Compound, Case, Theory, Remark, Initial-state contribution to the fluorine 1s chemical shift from fluorine bonded to tungsten in WF6 vapour [eV]
hydroxylated (0001) slab of hexagonal La2O3 (OH coverage: 10.0 nm⁻²), "F atom (in F5W; bonded to W, and to 2 La of the surface) of the adsorbed product of the step O-H* + WF6 → O-WF5* + HF, surface concentration Γ = 0.83 nm⁻²", r2SCAN ΔSCF on r2SCAN+rVV10 geometries, "not checked against measurements; one of several forms of this termination; the surface is metastable, as it has a lower form; the product may have lower forms", -4.10